Simulation summary

HSE06 (partly with r2SCAN force constants) + T-matrix predicts that interstitial Fe in cubic diamond (carbon) (charge state -1, 1 unpaired electron) (remark: not checked against measurements; leaves out scattering by the defect's spin or reorientation; rough, as its spin state depends on the k-points) has a lowest frequency of resonant phonon scattering, identified from phase shifts, sharp or broad of 4.1 THz.